Calculated properties

- free-standing (101) slab of tetragonal (P42/nmc) HfO2 with 6 cation layers, indexed on a 3.6 × 3.6 × 5.2 Å cell, bare, doped with 2 La for Hf and 1 O vacancy per 45 Å² cell, dopants in the outermost cation layer: one-shot HSE06 on r²SCAN+rVV10 orbitals and geometries (remark: not checked against measurements; the doped film is only metastable) ΔE_sol(La) (hex. La2O3 in, monoclinic HfO2 out) -1.199 eV per La